DFT (PBEsol) run on Ta2Fe2BiSb (P-4m2) finished: m_e* = 0.36 m_e
DFT (PBEsol) run on crocoite (lead chromate), (001)-oriented surface, 10.4 Å thick film (remark: doubtful) finished: mean distance to the closest neighbouring atom = 1.778 Å, separation of the film's two opposite outermost atomic planes = 9.941 Å, smallest interatomic separation = 1.611 Å
PET-MAD-S 1.6 (machine-learned potential) run on ordered Sc0.5Al0.5N (P4/mmm) finished: formation enthalpy = -1.7 eV per atom
r2SCAN+D3(BJ)-ATM run on HfTiO4 (C2/m), (100) surface, 12.2 Å film finished: ionisation energy = 6.0 eV
PBE+D3(BJ) run on MoSSe (Cm), neutral V_Mo defect (next to 2 S and 4 Se), 24-atom supercell, elemental reference states finished: formation energy E_f = 5.4 eV
RPBE run on (11-20)-oriented Si3Ge2Sn surface (P3m1), 4.1 Å layer with hydrogen surface passivation finished: calculated band gap = 2.2 eV
DFT (PBEsol) run on ordered Hf0.8Ti0.2N (C2/m), neutral V_Hf defect (site 2 of 2), 30-atom host supercell finished: mean radial shift ⟨Δr⟩ of the defect's first neighbours (negative if inward) = 0.083 Å, displacement d_max of the most displaced host atom = 0.140 Å
DFT (PBE) run on NbSeTe (P-6m2), neutral V_Nb defect (next to 6 Te), 24-atom supercell, elemental reference states (remark: doubtful: it includes the strain energy of another functional's geometry) finished: formation energy E_f = 1.9 eV
PBE+D3(BJ) run on Sb2Se2S (Pnma) finished: formation enthalpy = -0.3 eV per atom
HSEsol run on 4H-tin disulfide (P63mc), ultrathin sheet, 3 layers thick finished: calculated minimum direct band gap = 2.330 eV [measured: bulk SnS2 (CdI2 type (C6), P-3m1): smallest direct gap = 2.88 eV (direct transition, optical absorption)]
PET-OMAD-S (machine-learned potential) run on Sc3InGa2N6 (Cm), Zn_Ga defect (site 2 of 2), 1/4 substitution finished: energy of substitution = 1.3 eV
DFT (PBEsol) run on Ru2NiAl3 (Cmmm), Au_Ru defect, doped with 25% gold and biaxially strained by +0.75% in the (001) plane finished: density of states N(E) averaged over approximately E_F ± 0.4 eV = 0.352 states/eV per atom
HSE06@PBE run on Li2AgNbS4 (P-42m), Br_S defect, Br doping level: 6.25% finished: calculated widest DOS gap near the Fermi level E_F = 1.987 eV, calculated HOMO-LUMO gap = 1.288 eV, total spin moment m_s of the cell = 1 μ_B, maximum atom-resolved spin moment = 0.423 μ_B
WC run on (110)-oriented rock salt hafnium carbide surface (Fm-3m), 4.9 Å thick film (remark: doubtful: it includes the strain energy of another functional's geometry) finished: E_surf = 3.9 J m-2 [measured: HfC (phase not stated): mean surface energy = 2.13 J/m² (1723 K, multiphase equilibrium)]
DFT (PBEsol) run on Ti3Co3GeSi2 (P-6) finished: unit-cell edge length a = 6.012 Å, cell parameter along the c axis = 3.667 Å, calculated density = 6.499 g cm⁻³, mean distance to the closest neighbouring atom = 2.394 Å, average nearest-neighbor distance around Co (CN = 12) = 2.610 Å
DFT-LDA run on (100)-oriented ordered Hg0.8Zn0.2Te surface (Imm2), 6.7 Å thick film finished: calculated minimum direct band gap = 0.914 eV
DFT (PBEsol) run on Cd5SSe2Te2 (R3m), (11-20) surface, 4.5 Å film finished: ionisation energy = 5.7 eV
DFT (PBE) run on titanium orthosilicate (TiSiO4) (I41md), (110)-oriented surface, 8.8 Å thick film finished: calculated band gap = 2.3 eV
PBEsol+U run on rubidium iron molybdate (RbFeMo2O8) (P-3m1), (10-10)-oriented surface, 9.7 Å thick film (remark: doubtful) finished: EA = 4.2 eV
r2SCAN+SOC run on SnPtSe4 (C2/m), sheet, 2 layers finished: EA = 4.8 eV
DFT-LDA run on Fe2SSe (P4mm), sheet, 1 layer (remark: doubtful: it includes the strain energy of another functional's geometry) finished: formation enthalpy = -0.5 eV per atom
DFT (PBE) run on indium antimonide (InSb), thin film exposing the (110) face, ~9 Å thick, outermost Sb replaced by As finished: mean distance to the closest neighbouring atom = 2.739 Å, thickness d from the bottommost to the topmost atom = 7.119 Å, distance from a substituted site to the nearest host atom in the film = 2.684 Å
vdW-DF-C09 run on WV2MoO10 (P-4), sheet, 2 layers finished: WF = 5.6 eV
DFT (PBE) run on ordered MgS0.5Se0.5 (P-4m2), neutral S_i defect, 32-atom supercell, elemental reference states finished: formation energy E_f = 1.2 eV
DFT-LDA run on Li3Mo2AlO6 (C2/m), (100) surface, 13.5 Å film finished: WF = 4.3 eV
PBE+D3(BJ) run on GeSi2C2Sn (P3m1), neutral Ge vacancy, 24-atom cell, from the pure elements (remark: doubtful: it includes the strain energy of another functional's geometry) finished: formation energy E_f = 0.6 eV
DFT (PBE) run on (10-11)-oriented Li2HfN2 surface (P-3m1), 7.5 Å thick film finished: ionisation energy = 3.3 eV
DFT (PBE) run on (110)-oriented rock salt tin selenide surface (Fm-3m), 19.2 Å thick film finished: calculated band gap = 0.0 eV [measured: bulk SnSe (orthorhombic distorted rocksalt): band gap = 0.9 eV]
PBEsol+D3(BJ) run on cadmium chloride (CdCl2) (R-3m), ultrathin sheet, 1-layer finished: cleavage energy E_cl = 0.3 J m-2
DFT (PBEsol) run on (11-20)-oriented ZnSiPAs surface (R3m), 5.8 Å thick film finished: EA = 4.9 eV
PBE+D3(BJ) run on zirconium disulfide (ZrS2) (P-3m1), ultrathin sheet, 1-layer finished: calculated minimum direct band gap = 1.685 eV
DFT-LDA run on 1T-platinum diselenide (P-3m1) finished: density of states N(E) averaged over approximately E_F ± 0.4 eV = 0.261 states/eV per atom